Compound, Space group, Case, Functional, Remark, Result
interstitial O near the Si(110)/SiO2 interface, -, "1.2 Å from interface 2 into the Si, q = 0: bonded to 2 Si, q = -2: bonded to 2 Si", HSE06, one site in one model; one charge is only metastable; its rebonding leaves an atom further out short of a bond; this method missed its lab check; includes rebonding, mass-weighted distortion ΔQ (0/-2) 11.6 amu^½ Å
β-Si3N4, "P63/m, No. 176", "pair made of hafnium at the silicon position and carbon at the silicon position (Hf_Si–C_Si), total magnetization (μB): 0 for q = -2, 1 for q = -3", r2SCAN, it has rearranged away from the named sites, total mass-weighted distortion ΔQ (-2/-3) 1.24 amu^½ Å; largest single-atom relaxation between charge states -2 and -3 0.14 angstrom
hexagonal GaN, -, "pair made of a fluorine interstitial and scandium at the gallium position (F_i–Sc_Ga), total magnetization (μB): 1 for q = 0, 0 for q = -1", HSE06, one charge is never the lowest (negative U), total mass-weighted distortion ΔQ (0/-1) 5.39 amu^½ Å; largest single-atom relaxation between charge states 0 and -1 0.60 angstrom
an O vacancy near the interface of amorphous SiO2 on β-Ga2O3(010), -, "3.7 Å into the β-Ga2O3 from interface 1, at a site bonded to 3 Ga", HSE06, one site in one model; this method missed its lab check; includes rebonding, mass-weighted distortion ΔQ (+2/0) 16.9 amu^½ Å
α-quartz SiO2, P3221, "C on Si's site next to interstitial H, net spin 0 μB at charge +1 and 1 μB at charge 0, in a metastable form at charge 0", HSE06, one charge is never the lowest (negative U), total mass-weighted distortion ΔQ (+1/0) 3.06 amu^½ Å; largest single-atom relaxation between charge states +1 and 0 0.73 angstrom
beta-Ga2O3, -, "gold at the gallium position (Au_Ga), Ga sublattice position coordinated by 6 O atoms, mean separation 2.00 Å, total spin magnetization 1 μB (charge state +1), 0 μB (charge state 0)", HISS, -, total mass-weighted distortion ΔQ (+1/0) 2.45 amu^½ Å; largest single-atom relaxation between charge states +1 and 0 0.32 angstrom
c-In2O3, -, "pair made of an indium vacancy defect and nitrogen at the oxygen position (Vac_In–N_O), In sublattice position coordinated by 6 O atoms, mean separation 2.19 Å, total spin magnetization 0 μB (charge state +2), 1 μB (charge state +1)", HISS, it has rearranged away from the named sites; one charge is never the lowest (negative U), total mass-weighted distortion ΔQ (+2/+1) 3.07 amu^½ Å; largest single-atom relaxation between charge states +2 and +1 0.28 angstrom
rutile SnO2, "P42/mnm, No. 136", "aluminum at the tin position (Al_Sn), total magnetization (μB): 1 for q = 0, 0 for q = -1", DD-r2SCAN, -, total mass-weighted distortion ΔQ (0/-1) 2.92 amu^½ Å; largest single-atom relaxation between charge states 0 and -1 0.21 angstrom
4H-SiC, -, "pair made of a hydrogen interstitial and arsenic at the silicon position (H_i–As_Si), quasi-cubic (k) Si site, total magnetic moment 1 μB for q = +1 and 0 μB for q = 0, metastable configuration for q = 0", HISS, one charge is never the lowest (negative U), total mass-weighted distortion ΔQ (+1/0) 1.40 amu^½ Å; largest single-atom relaxation between charge states +1 and 0 0.25 angstrom
diamond cubic Si, "Fd-3m, No. 227", "pair made of an oxygen interstitial and a substitutional sulfur atom (O_i–S_Si), total magnetization (μB): 1 for q = +1, 0 for q = 0, metastable minimum for q = 0", r2SCAN, -, total mass-weighted distortion ΔQ (+1/0) 1.90 amu^½ Å; largest single-atom relaxation between charge states +1 and 0 0.17 angstrom
cubic Y2O3, -, "germanium at the yttrium position (Ge_Y), 6-fold O-coordinated Y site, mean distance 2.28 Å, total magnetic moment 0 μB for q = -1 and 1 μB for q = -2, metastable configuration for q = -1", DD-r2SCAN, -, total mass-weighted distortion ΔQ (-1/-2) 6.10 amu^½ Å; largest single-atom relaxation between charge states -1 and -2 0.65 angstrom
interstitial O near the interface of HfO2/SiO2 on Si(001), -, "1.9 Å into the amorphous HfO2 from interface 2, the first interface of SiO2 with HfO2, bonded to 2 Hf + 1 O at charge 0, bonded to 3 Hf at charge -2", HSE06, one site in one model; one charge is only metastable; this method missed its lab check; includes rebonding, mass-weighted distortion ΔQ (0/-2) 16.1 amu^½ Å